[DD-r2SCANH with spin-orbit coupling] Zn8TeSe2S5 (space group I-4, tetragonal): E_g^dir − E_g (DD-r2SCANH) = 0.00 eV